Computed values

crystal & system & functional & remark & result \\
\hline
amorphous Ga-Zn oxide (Ga:Zn = 5:1) & O atom (bonded to 2 Ga and 1 Zn; 2.61 Å from the defect) at interstitial H (charge -1; as H on metal; nearest metals Ga at 1.6 Å, Zn at 1.9 Å, Ga at 3.0 Å, Ga at 3.2 Å and Ga at 3.2 Å) & LAK on r2SCAN geometries & such values missed their lab check; a learned potential made the glass; usually not the lowest form at this charge & nuclear quadrupole coupling constant C_Q of ¹⁷O 4.44 MHz \\
a-InGaZnO (In:Ga:Zn = 2:3:1) & O atom (bonded to 1 In and 2 Ga at 1.83 to 2.10 Å), quenched, defect-free, sample ID 3 & HSE06 on r2SCAN geometries & such values missed their lab check; a learned potential made the glass & nuclear quadrupole coupling constant C_Q of ¹⁷O 5.03 MHz \\
amorphous In-Ga oxide (In:Ga = 2:1) & O atom (bonded to 2 In and 1 Ga; 3.99 Å from the defect) (the higher in coupling of 2 such) at an O vacancy holding one H (charge -1; as H on metal; the missing O was bonded to 4 In; nearest metals In at 2.0 Å, In at 2.2 Å, In at 2.4 Å, In at 2.6 Å and Ga at 3.4 Å) & LAK on r2SCAN geometries & such values missed their lab check; a learned potential made the glass; it may ionize in a larger cell; metals trap two of the electrons, and in HSE06 such forms are almost never as stable as charge +1; includes a lasting rearrangement of the glass & nuclear quadrupole coupling constant C_Q of ¹⁷O 5.22 MHz \\
amorphous gallium zinc oxide with an atomic Ga:Zn ratio of 1:2 & O atom (bonded to 3 Ga at 1.87 to 1.89 Å), quenched, defect-free, sample ID 3 & DFT-r2SCAN & such values missed their lab check; a learned potential made the glass & nuclear quadrupole coupling constant C_Q of ¹⁷O 6.15 MHz; EFG tensor asymmetry 0.07 \\